DFT results

According to transition-state theory on HSE06-D3(BJ)//r2SCAN+rVV10, the reaction O-[C6H11]* + Hf(NMe2)4 → O-Hf(NMe2)3* + [C6H11]NMe2 (Hf(NMe2)4 = tetrakis(dimethylamido)hafnium) at a full inhibitor layer of 3-hexyne (bound by hexyne + H* → C6H11*; 2.7 per nm²), less one molecule per cell, on amorphous TiO2 with 4.1×10¹⁴ OH/cm² (1.46 nm² slab cell, gas phase at 10 Pa) (remark: not checked against measurements; one patch of a glass that a learned potential made; with estimated vibrations) has a log10 of the net rate per site in s⁻¹, ignoring competing reactions (150 °C) of -4.9, a log10 of the net rate per site in s⁻¹, ignoring competing reactions (250 °C) of -5.1 and a log10 of the net rate per site in s⁻¹, ignoring competing reactions (350 °C) of -5.2.

At the harmonic transition-state theory on optB88-vdW//rev-vdW-DF2 level, the surface reaction CH3NH2(a) → CH3(a) + NH2(a) over Ni-terminated Ni2Si(100) (δ phase, axes b < a < c) (remark: the same calculation in rev-vdW-DF2 missed its lab check on barriers) shows a log10 of the forward rate constant in s⁻¹ (200 °C) of -6.8, a log10 of the forward rate constant in s⁻¹ (300 °C) of -3.3, a log10 of the forward rate constant in s⁻¹ (400 °C) of -0.8, a log10 of the backward rate constant in s⁻¹ (300 °C, per site at unit coverages) of -4.0 and a log10 of the reaction probability per collision from the gas (300 °C) of -7.8.

According to optB88-vdW//rev-vdW-DF2, the reaction cyclo[CH2CH2CHCHCH]* → CpH* + H* on Sc/Si-terminated ScSi(010) (axes c < a < b) (remark: not checked against measurements) has a reaction energy (each species adsorbed separately) of 0.09 eV.

According to ωB97M-V//ωB97X-D3(BJ), gaseous Pb(OH)4 (name: tetrahydroxolead) has a change in the cation's energy on relaxing from the neutral's geometry of -1.01 eV and a change in the anion's energy on relaxing from the neutral's geometry of -0.79 eV.

According to RPBE, Sc on Ni's site in MnP-type NiSi (Pnma) (remark: not checked against measurements) has a relaxation volume of 14.4 Å³, a slope of the formation energy with tensile biaxial strain in the (001) plane of -114 meV/% and a slope of the formation energy with tensile strain under uniaxial stress along [100] of -35 meV/%.

According to HSE, palladium substituting for silicon in 4H-silicon carbide (at a hexagonal (h) Si lattice site, total spin moment 3 μB in the -1 charge state and 2 μB in the -2 charge state) has a mass-weighted displacement ΔQ between the charge states (-1/-2) of 0.68 amu^½ Å and a largest displacement of an atom between the charge states (-1/-2) of 0.08 Å.

According to rev-vdW-DF2, the surface reaction Ru(CO)2_ads → Ru(CO)_ads + CO_ads over Ru(10-11) has a Ru-C distance in the transition state (breaking bond) of 3.05 Å, a magnitude of the transition state's imaginary frequency (rigid slab) of 81 cm-1, a net Bader charge on the adsorbate in the transition state of -0.77 e and a zero-point correction to the forward barrier of 0.00 eV.

At the HSE level, a vacant boron site in h-boron nitride (at the measured lattice, charge -2, spin 1/2, about Cs symmetry, nucleus: N with 3 B at 1.43 to 1.47 Å, 2.47 Å from the atom with the most spin, mean of 2 alike) shows an isotropic ¹⁴N hyperfine coupling a of 7.41 MHz, an axial ¹⁴N hyperfine coupling b (A∥ = a + 2b) of 1.20 MHz, a quadrupole coupling eQVzz/h of ¹⁴N of -0.06 MHz, a net spin on the atom (in its Voronoi cell) of 0.018 electrons, a net s spin on the atom (in its PAW sphere) of 0.003 electrons and a net p spin on the atom (in its PAW sphere) of 0.014 electrons.

According to LAK on r2SCAN geometries, Si3Ge (P-4m2) doped with indium to 3.8×10²⁰ cm⁻³ (1.04% of the silicon sites) (ordered alloy, periodic array of neutral dopants, site beside 2 Si and 2 Ge, at the undoped r2SCAN lattice, site symmetry mm2, no spin-orbit coupling) (remark: not checked against measurements; another form is close in energy, and other methods may prefer it) has a number of free holes per dopant of 1.

According to RPBE//r2SCAN+rVV10, the reaction SiMe3(NEt2) → SiMe3* + NEt2* (SiMe3(NEt2) = (diethylamino)trimethylsilane) on clean Mo(110) (simulation cell cross-section 1.12 nm²) (remark: not checked against measurements) has a reaction energy (from the separated reactants to the adsorbed products) of -0.04 eV.

At the RPBE level, O at the Σ3 (112)[1-10] symmetric tilt grain boundary in fcc Cu (one solute atom per 0.63 nm²) (remark: the same calculation in r2SCAN missed its lab check) shows a segregation energy from an interstitial site in bulk Cu (negative if bound) (most stable site) of -0.66 eV.

At the HSE06-D3//r2SCAN+rVV10 level, atomic H adsorbed on GaAs(100)-(2×2), ending in As dimers with one H each (coverage 0.78 per nm², reacted: H2 (with H from the surface, unbound)) (remark: not checked against measurements; other products may be lower) shows a reactive adsorption energy from the gas (negative if exothermic) of -1.48 eV.

According to PBE0-D3(BJ)//ωB97X-D3(BJ), an intermediate in the gas-phase reaction RhCl(CO)2 + Si2Cl6 → Rh(SiCl3)(CO)2 + SiCl4 (singlet, with only the breaking Rh–Cl and forming Rh–Si bonds present among the reacting bonds) (remark: not checked against measurements) has an enthalpy at 298 K relative to the separated reactants of -118.9 kJ/mol.

According to rev-vdW-DF2, single Ta atom on S-deficient freestanding monolayer 1H-TaS2, one S atom removed from the top surface (remark: the same calculation in r2SCAN+rVV10 missed its lab check) has a binding energy (at its deepest site, against the free atom, positive if bound) of 6.86 eV, an energy relative to the free atom (at the transition state for passing through) of -4.81 eV, an energy relative to bulk Ta (at its deepest site) of 1.40 eV, an energy relative to bulk Ta (at the transition state for passing through) of 3.44 eV, an energy relative to an adatom on the pristine sheet (at its deepest site) of 0.48 eV and an energy relative to an adatom on the pristine sheet (at the transition state for passing through) of 2.52 eV.

According to PBE0-D3(BJ)//ωB97X-D3(BJ), the polar dissociation of an isolated Mo(CO)5(N2) molecule to Mo(CO)5⁻ and N2⁺ by electron impact (remark: not checked against measurements) has a thermochemical threshold energy at 0 K of 14.60 eV.

According to rev-vdW-DF2, CH3CO adsorbed on the Rh(111) surface precovered with 6.0 × 10^14 CH3C/cm² (cell cross-section 1.01 nm^2) (remark: this method missed its lab check on clean surfaces) has a formation energy (against CH4(g), H2O(g) and H2(g)) of 1.68 eV and a change in adsorption energy from the clean surface (positive if weaker) of 0.25 eV.

According to r2SCAN+rVV10, the band of the bend of CH bonded to three C (mixed with the motion of the slab's own bonds; 10 modes per cell) at the reacting site before the step C-H* + MoO2Cl2 → C-MoO2Cl* + HCl on diamond(111) with one C–H bond at each surface C atom (supercell cross-section 0.9 nm²) (remark: not checked against measurements) has an infrared intensity (per cell, field normal to the surface) of 0.0 km/mol.

According to r2SCAN on r2SCAN+rVV10 geometries, the reaction Si-OH + H2 → Si-H + H2O of one molecule with one Si-OH bond in a-SiO2 (1 OH per 6 Si, Si36O75H6 supercell) (local geometry of one 1.62 Å bond selected for an energetically low transition state: target Si linked to 4 O, outgoing O to 1 H and 1 Si at 114° relative to the reacting bond) (remark: not checked against measurements; the glass is a bond-switching model) has an energy of the molecule beside the bond before it reacts (relative to the free gas and the empty glass) of -0.04 eV.

At the B2GP-PLYP-D3(BJ)//ωB97X-D3(BJ) level, the gas-phase ion-pair formation e⁻ + SnMe3(NCO) → SnMe2(NCO)⁺ + CH3⁻ + e⁻ (remark: not checked against measurements) shows a thermochemical threshold energy at 0 K of 9.88 eV.

At the r2SCAN-D4//ωB97X-D3(BJ) level, gaseous PCl2(NHMe) (name: dichloro(methylamino)phosphine) (remark: not checked against measurements) shows a vertical ionization energy of 9.49 eV, an adiabatic ionization energy of 8.55 eV, an adiabatic electron affinity (the anion is in loosely held pieces) of 1.14 eV and an anion vertical detachment energy (the anion is in loosely held pieces) of 3.36 eV.

At the transition-state theory on PBEsol level, an isolated Mo adatom on Ta(110) whose top layer contains Ni at a fraction of 1/4 (remark: not checked against measurements; the added element's arrangement is assumed; the prefactor is assumed, and may be tenfold off) shows a rate per path of exchange with a surface atom (25 °C) of 1.5e+08 s⁻¹, a rate per path of exchange with a surface atom (100 °C) of 1.2e+09 s⁻¹, a rate per path of exchange with a surface atom (250 °C) of 1.2e+10 s⁻¹ and a rate per path of exchange with a surface atom (400 °C) of 4.5e+10 s⁻¹.

According to rev-vdW-DF2, HBr/β-Mo2N(001) (mixed Mo/N termination) (remark: this method missed its lab check on binding energies; some starts fell apart, so it may be short-lived) has a harmonic free energy of adsorption at 10 Pa (200 °C) of 0.49 eV, a harmonic free energy of adsorption at 10 Pa (300 °C) of 0.70 eV and a harmonic free energy of adsorption at 10 Pa (400 °C) of 0.91 eV.

At the r2SCAN-D4//rev-vdW-DF2 level, the sublimation Li2(hmds)2(C4H10O)2(s) → Li2(hmds)2(C4H10O)2(g) (C4H10O has SMILES CCOCC) (2 formula units per primitive cell of the P-4n2 molecular crystal) (remark: the same calculation in rev-vdW-DF2 missed its lab check on differences between like compounds) shows a static sublimation energy (no vibrations) of 131.6 kJ/mol, a sublimation enthalpy at 298 K (estimated as the static energy minus 2RT) of 126.6 kJ/mol and a D4 dispersion part of the static sublimation energy of 93.2 kJ/mol.

According to HSE06-D3//r2SCAN+rVV10, BCl3 adsorbed on hydroxylated β-Ga2O3(010) with 5.8 terminal OH and 5.8 bridging OH per nm² (coverage 0.73 × 10¹⁴ cm⁻², molecular state) (remark: not checked against measurements; a bond of the surface opens) has an adsorption energy (negative if bound) of -1.71 eV.

At the r2SCAN + SOC level, SrNi5P3 (Cmcm) (r2SCAN structure, axes a < c < b) shows a ballistic conductance per area (across the (001) plane) of 0.297 ×10¹⁵ S/m², a ballistic conductance per area (across the (100) plane) of 0.418 ×10¹⁵ S/m², a ballistic conductance per area (across the (010) plane) of 0.280 ×10¹⁵ S/m², a ballistic conductance per area (across the (110) plane) of 0.412 ×10¹⁵ S/m², a ballistic conductance per area (across the (101) plane) of 0.421 ×10¹⁵ S/m² and a ballistic conductance per area (across the (011) plane) of 0.307 ×10¹⁵ S/m².

According to r²SCAN, Ta-site Hf in amorphous Ta36Si14N50 (mean across local environments, one per site) (remark: not checked against measurements; a learned potential made the glass; only 1 site gave a value) has a substitution energy (against bulk Hf and bulk Ta) of -0.73 eV.

According to HSE, interstitial hydrogen near the Si4O5N2/Si(001) heterointerface (0.5 Å deep in the Si from interface 2, bonds to 1 N at charge +1 vs. 1 Si at charge -1) (remark: one site in one model; its depth differs with its charge; this method missed its lab check) has an effective correlation energy U (charge 0) of -0.80 eV.

According to r2SCAN+rVV10//rev-vdW-DF2, the reaction Al(CH3CH(CH3)O)(N(CH3)2)2* → Al(CH3CH(CH3)O)(N(CH3)2)* + N(CH3)2* on Al-terminated γ-TiAl(110) (remark: the same calculation in rev-vdW-DF2 missed its lab check; the slab's lower magnetic state isn't used) has an activation barrier from the adsorbed reactant of 0.77 eV and an energy of the transition state relative to the gas-phase reactant of -2.59 eV.

According to optB88-vdW//r2SCAN+rVV10, H2O adsorbed on a full inhibitor layer of trimethoxy(propyl)silane (bound by Si(nPr)(OMe)3 → SiC5H13O2* + CH2O* + ½ H2; 2.0 per nm²) on bare W(110) (1.48 nm² cell) (remark: r2SCAN+rVV10 missed its lab check on layers' densities and losses; the reference surface relaxed to a lower form) has a molecular adsorption energy (negative if bound) of -0.32 eV.

According to r²SCAN, O at the coincidence interface of Rh(111) with Ti-terminated TiN(111) (one solute atom per 1.00 nm², matched at 16:13 surface cells, rotated by 13.9°, TiN strained by -0.4% and -0.4%) (remark: not checked against measurements; an idealized interface, with no sites tried inside the TiN; the conductor would break within itself first) has a free-surface segregation energy from an interstitial site in bulk Rh (negative if bound) (solute on the Rh fracture surface) of -3.22 eV.

At the PBEsol on r2SCAN geometries level, Ta-site Rh in amorphous Ta50Si20N30 (mean across local environments, one per site) (remark: not checked against measurements; a learned potential made the glass; sites were chosen for an easy hop of the host's atom) shows a binding energy to a neighbouring Ta vacancy (positive if they attract) of 0.03 eV, a barrier to hop into a neighbouring Ta vacancy of 1.00 eV and an activation energy of the vacancy hop relative to Ta's own (barrier difference less binding) of -0.76 eV.

At the ωB97M-V//ωB97X-D3(BJ) level, the gas-phase dissociation ZnMeCl⁺ → ZnCl + CH3⁺ (remark: not checked against measurements) shows a dissociation energy at 0 K of 2.62 eV.